{"compound": "Pb2SrTe3", "space_group": "P-3m1, #164", "method": "HSE12", "computed Eg [eV]": 1.88}